First-principles data

Compound & Symmetry & Theory & per-atom electron population of the occupied Ge(4s) states & Normalized first moment of the occupied Ge 4s projected density of states about E$_{F}$ [eV] & per-atom electron population of the occupied Ge(4p) states & Normalized first moment of the occupied Ge 4p projected density of states about E$_{F}$ [eV] \\
\hline
Al$_{3}$GeLa$_{2}$ & P$\bar{6}$m2 & r2SCAN & 1.2 & -9.14 & 3.0 & -2.91 \\